First-principles data

Zn3Cd3SeOTe4 in No. 8
functional: LDA
remark: doubtful: it includes the strain energy of another functional's geometry
formation enthalpy: -0.41 eV/atom